Calculated properties

* Nb (Im-3m, no. 229), Pt_Nb at the (112) CTB, after a lateral shift from the ideal structure: r2SCAN (remark: not checked against measurements) E_seg at the site nearest the fault plane, negative for binding 0.061 eV
* free-standing (0001) film of 4 cation layers cut from hexagonal (P-3m1) La2O3, p(2×2), 3 NH on O sites on each face per 53 Å² cell, hkl on a = 3.9, b = 3.9, c = 6.1 Å: HSE06 on r²SCAN+rVV10 geometries (remark: not checked against measurements; sensitive to the arrangement of H; the k-mesh can miss a band edge) electron affinity E_vac − E_C (bulk E_C, avg. of both faces) 0.70 eV
* OH-terminated amorphous InGaZnO4 (6.9 OH nm⁻²), band of the Ga-O stretch of OH bonded to Ga and In (one mode per cell) at the reacting site after the step O-SiH2(NHtBu)* + H2O → O-SiH2(OH)* + tBuNH2 (earlier: SiH2(NHtBu)2 binds at O-H and loses NHtBu as tBuNH2), lateral cell size 1.2 nm²: rev-vdW-DF2 (remark: such values missed their lab check in r2SCAN+rVV10; one small patch, and a learned potential made the glass; the product may have lower forms) harmonic vibrational wavenumber ν̃ 527 cm^-1
* amorphous gallium-zinc oxide (5:1 Ga:Zn), Zn atom (bonded to 5 O at 2.02 to 2.16 Å), defect-free quenched configuration #7: HSE06 on r²SCAN geometries (remark: such values missed their lab check; a learned potential made the glass) ⁶⁷Zn C_Q 25.4 MHz
* amorphous In-Ga-Zn oxide (In:Ga:Zn = 1:1:2), O atom (bonded to 1 Ga and 3 Zn; 3.41 Å from the defect) at an O vacancy holding one H (charge -1; as H on metal; the missing O was bonded to 2 Ga and 1 Zn; nearest metals Ga at 1.5 Å, Ga at 1.7 Å, Zn at 2.1 Å, Zn at 3.2 Å and Zn at 3.4 Å): r2SCAN (remark: such values missed their lab check; a learned potential made the glass; metals trap two of the electrons, and in HSE06 such forms are almost never as stable as charge +1) C_Q(¹⁷O) -2.11 MHz, asymmetry η_Q of the quadrupole coupling tensor 0.61
* Zr(C2H5)I3* → ZrI3* + C2H5* on D0₂₃ ZrAl3(110) (Al-terminated): harmonic transition-state theory on RPBE//rev-vdW-DF2 log₁₀ of the forward rate constant k_f (s⁻¹) at 200 °C 9.2, log₁₀ of the forward rate constant k_f (s⁻¹) at 300 °C 9.9, log₁₀ of the forward rate constant k_f (s⁻¹) at 400 °C 10.5, lg(k_rev/s⁻¹) at 300 °C, site-normalised, unit coverages 7.6
* adsorbate-free Ir(111) surface, ordered monolayer of the phosphonic acid C11H25O4P (R-PO(OH)2 → RPO3H* + ½ H2, R = 11-hydroxyundecyl), grafting density 5.24 molecules/nm², 1 per simulation cell: rev-vdW-DF2 (remark: not checked against measurements) work function of the bare surface 5.79 eV
* the reaction N2H4* → 2 NH2* on Ru(0001) precovered with 5.9 CH3 per nm², 1.02 nm² cell: rev-vdW-DF2 (remark: not checked against measurements) reaction energy E_rxn, non-interacting separate adsorbates -1.62 eV
* bare NiSi (010) substrate (Pnma axes, b < a, c), intact adsorbed SO2, at a coverage of 0.89/nm²: r²SCAN on r²SCAN+rVV10 geometries (remark: the thin slab distorts; the surface is metastable, as it has a lower form) surface work function in the presence of the adsorbate 4.87 eV
* hydroxylated (0001) slab of wurtzite ZnO (bridging OH: 5.6 nm⁻²), surface O atom (bonded to Zn, and to Cl of the adsorbate; accepting an H bond from O; 0.7 Å above the adsorbate-free surface's top heavy atom) beside reacted Cl2 (split into Cl (on Zn) and Cl (on O and Zn)), at a coverage of 0.92/nm²: r²SCAN ΔSCF on r²SCAN+rVV10 geometries (remark: its lab check passed, but had no case like this; the slab has an unscreened polarization field; other products may be lower; less sure, as electrons probably drifted into a level that the hole pulls down) final-state relaxation term in BE(O 1s) − BE(substrate O 1s) 0.44 eV
* α-Al2O3 (R-3c, no. 167), C_{i} center, charge state -2: PBEsol nearest-neighbor C–O distance 1.51 Å, C–O stretching force constant for the nearest O atom 18.8 eV/Å², nearest-neighbor C–Al distance 1.88 Å, C–Al stretching force constant for the nearest Al atom 15.6 eV/Å², C–Al distance to the 2nd nearest Al atom 1.96 Å, radial C–Al force constant k_r (2nd closest neighbouring Al atom) 9.7 eV/Å²
* N2TaTi (I4_1/amd, no. 141), Au_{Ta} center, chemically ordered alloy: RPBE on r²SCAN geometries (remark: not checked against measurements) dissolution energy of Au with elemental bulk Au and Ta as reference states 5.47 eV
* PbSnSeTe monolayer of the SnS structure type whose top side carries Sn and Se and whose bottom side carries Pb and Te, zigzag-polarized form, at the polar phase's lattice: PBEsol (remark: not checked against measurements) total-energy difference E − E(polar) 21.64 meV per 4-atom cell
* atomic N on the Si-terminated hexagonal MoSi2(10-11) surface, N coverage 5.6 atoms/nm² (4 per cell), most weakly bound adatom at its most stable site, the rest staying adsorbed: rev-vdW-DF2 (remark: the layer reconstructs the surface, and other reconstructions may be lower; metastable, as a structure with another adatom moved lies lower) greatest distance moved by a host atom under the combined influence of the cell's N atoms 1.44 Å, host-lattice strain energy per cell due to all N atoms 3.81 eV
* H2O2/NH3(aq) oxidation of SiH3-H (Si-H bond), 3 extra explicit H2O, preassociated etchant at 1 mol/L, multistep oxidation: LC-ωPBE-D3(BJ)/SMD//B3LYP-D4 (remark: this method missed its lab check; the change with temperature is unreliable) log10 of the reaction rate per bond in 1/s from the Eyring equation at 80 °C with the preassociated etchant complex at 1 M -7.7
* alpha-cristobalite SiO2 (101) surface carrying 4.9 × 10¹⁴ single silanols/cm², band of the antisymmetric deformation of CH3 bonded to C (2 modes per cell) at the reacting site after the step O-H* + SiMe3(OEt) → O-SiMe2(OEt)* + CH4, lateral cell size 1.6 nm²: rev-vdW-DF2 (remark: such values missed their lab check in r2SCAN+rVV10; the product may have lower forms) intensity-weighted average harmonic wavenumber 1434 cm^-1
* HfO4Zr (Pc, no. 7), (N_{O}–N_{O}) defect complex, polar orthorhombic phase, Hf and Zr in alternate (001) planes, charge +1, spin 1/2, on the O site with 1 Hf and 2 Zr at a mean 2.11 Å and the O site with 1 Hf and 2 Zr at a mean 2.11 Å, about C1 symmetry, nucleus: N with 1 N at 1.36 Å, 1 Zr at 2.06 Å and 1 Hf at 2.16 Å, part of the defect and with the most spin: PBEsol on HSE06 geometries ¹⁴N isotropic hyperfine coupling constant 11.0 MHz, ¹⁴N anisotropic hyperfine constant b (A∥ = a + 2b) 24.1 MHz, ¹⁴N quadrupole coupling constant e²qQ/h -4.08 MHz, Voronoi atomic spin population ρ 0.493 electrons
* 4H-CSi, (Cl_{C}–V_{C}) defect complex, 4H polytype, charge +3, on the C site with 4 Si at 1.89 Å and the C site with 4 Si at 1.88 to 1.90 Å, atom: Si with 2 C at 1.91 Å and 1 Si at 2.33 Å, 1.4 Å from the defect: r2SCAN (remark: the vacancy's electrons may be shared out unevenly) QTAIM atomic charge of Si in the ground state 1.14 e, Si Bader charge variation ΔQ with respect to the perfect lattice -1.59 e
* gas-phase proton-transfer reaction AlCl2F + HF → AlClF2 + HCl: ωB97X-D3(BJ) entropy of activation at 298 K and 1 bar (singlet pathway, from separated reactants) -137.2 J/(mol K), vibrational zero-point component of Δ‡H on the singlet PES referenced to the separated reactants -2.8 kJ/mol
* perovskite SrTiO3 supercell of 8 formula units with 1 Sr replaced by Bi and another 1 by Na, most stable configuration found, fully relaxed cell, P1 symmetry: r²SCAN+rVV10 (remark: not checked against measurements; functionals give different space groups) ⟨Ti–X⟩ bond length 1.943 Å, minimum first-shell bond length R_min of Ti 1.849 Å, Ti effective coordination number 5.7, largest Ti displacement magnitude u_max from ideal positions 0.16 Å, largest O displacement magnitude u_max from ideal positions 0.35 Å
* N diffusion along the coincidence interface of Rh(111) with N-terminated wurtzite AlN(000-1), 4:3 coincidence cell, rotation angle 30°, AlN strained by -0.1% and -0.1%: PBEsol (remark: the same calculation in r2SCAN missed its lab check; an idealized interface) relative stability of substitutional N (energy above the lowest-energy N state there) 0.01 eV, ΔE(N_i) relative to the most stable N state there 0.00 eV
* monoclinic HfO2, Ag_{Hf} center, charge +2, spin 1/2, about C1 symmetry, nucleus: Hf with 7 O at 2.01 to 2.28 Å, 2.2 Å from the atom with the most spin, mean of 2 alike: HSE06 Voronoi atomic spin population ρ -0.010 electrons, PAW-sphere p spin population of the atom -0.001 electrons, atomic d spin population ρ_d (PAW sphere) -0.009 electrons
* ScF3(100) at its fivefold site, top Sc atom (originally bonded to 5 F) carrying 3 acnac (the surface has 3 F fewer; acnac = 4-iminopent-2-en-2-olate), 1.62 nm² cell: r²SCAN+rVV10 (remark: a state may be metastable; crowded by its periodic images; includes a rearrangement of the surface) atomic charge of Sc from Bader analysis 2.15 e, combined Bader charge of the ligands -1.85 e, outward movement of the Sc atom 1.51 Å, shortest surface bond of the Sc atom 1.99 Å, number of bonds still linking the Sc atom to the surface 2
* 5-layer MoSe2 with the layer registry AbA/BcB/CaC/BcB/AbA, stacking sequence read from the bottom up, capital letters denote anions: r²SCAN+rVV10 (remark: not checked against measurements) CBM energy at 0.56 of the distance from Γ to K, referenced to the top-surface vacuum level -4.070 eV, contribution of layer 1 from the bottom to the conduction band minimum 13 %, contribution of layer 2 from the bottom to the conduction band minimum 25 %, contribution of layer 3 from the bottom to the conduction band minimum 24 %, contribution of layer 4 from the bottom to the conduction band minimum 25 %, contribution of layer 5 from the bottom to the conduction band minimum 13 %
* fully H-terminated diamond (111), i.e. one H atop each top-layer C, ordered monolayer of the alkyne C6H10 (C-H* + R-C≡CH → C-CH=CHR*, R = butyl): optB88-vdW on rev-vdW-DF2 geometries (remark: this kind of calculation missed its lab check) grafting density σ with minimum energy per molecule (σ = 3.65, 4.56 or 5.21) 5.21 molecules/nm²
* amorphous gallium-zinc oxide (1:1 Ga:Zn), Zn atom (bonded to 4 O; 3.03 Å from the defect) at an O vacancy (charge 0; the missing O was bonded to 4 Zn; nearest metals Zn at 1.8 Å, Zn at 1.8 Å, Zn at 1.9 Å, Zn at 3.0 Å and Ga at 3.3 Å): r2SCAN (remark: not checked against measurements; a learned potential made the glass; with the core hole its sign may differ) Zn 1s BE shift (initial state only) vs. mean Zn BE of the defect-free film 0.44 eV, change in the atom's initial-state Zn 1s binding energy on introducing the defect 0.23 eV
* MoP (P-6m2, no. 187), V_P–F complex, F adjacent to 6 Mo and 1 P, including the cost of creating the P vacancy, relative to gas-phase F2 and pure phosphorus: RPBE on rescaled r²SCAN geometries (remark: not checked against measurements) dissolution energy neglecting zero-point vibrations 1.28 eV, energy of solution corrected for zero-point vibrations using r2SCAN frequencies 1.29 eV
* a single Sn adatom at an A step (with a square microfacet) of Re(0001): transition-state theory on RPBE with r²SCAN+rVV10's prefactor (remark: the same calculation in r2SCAN+rVV10 missed its lab check on barriers; only a scale, as the barrier is under 3 kT) terrace hopping rate per path at 25 °C 3.2e+11 s⁻¹, terrace hopping rate per path at 100 °C 4.1e+11 s⁻¹, terrace hopping rate per path at 250 °C 5.4e+11 s⁻¹, terrace hopping rate per path at 400 °C 6.3e+11 s⁻¹
* Ti (P6_3/mmc, no. 194), Li diffusion via vacancies, Ti-site substitutional–vacancy pair, vacancy also on the Ti site: PBEsol on r²SCAN geometries (remark: the same calculation in r2SCAN missed its lab check on differences between solutes; a structure wasn't relaxed in its final electronic state) activation energy of diffusion with equilibrium vacancies 2.60 eV, diffusion activation energy at constant vacancy concentration 0.39 eV
* LiF(100), ligand transfer F* + SiBr(CH3)3 → Br* + SiF(CH3)3, which hands Br to a top Li atom (originally bonded to 5 F), 1.18 nm² cell: r²SCAN+rVV10 ΔZPE of activation from the adsorbed state -0.01 eV, zero-point energy correction to the transition-state energy, relative to the separated reactants -0.02 eV, ΔZPE of adsorption before reaction 0 eV
* adsorbate-free Pt(111) surface, ordered monolayer of the sulfonic acid C18H38O3S (R-SO3H → RSO3* + ½ H2, R = octadecyl), grafting density 5 molecules/nm², 1 per simulation cell: rev-vdW-DF2 (remark: includes a rearrangement of the surface) N_gauche in the tails 0 per cell, average number of bonds between adsorbate and surface, N_b 2 per molecule, avg. bond length, adsorbate O to substrate Pt 2.19 Å
* the reaction AlCl3* + CuI* → AlCl3I* + Cu* on Al/Cu-terminated η2-CuAl(001) (axes b < c < a): harmonic transition-state theory on RPBE//rev-vdW-DF2 (remark: the barrier may be too low, as DFT didn't follow the whole path) log₁₀(k_1/s⁻¹), forward step, per site with θ = 1 for each adsorbed reactant, T = 200 °C -5.6, log₁₀(k_1/s⁻¹), forward step, per site with θ = 1 for each adsorbed reactant, T = 300 °C -2.4, log₁₀(k_1/s⁻¹), forward step, per site with θ = 1 for each adsorbed reactant, T = 400 °C -0.2, lg(k_rev/s⁻¹) at 300 °C, site-normalised, unit coverages 5.8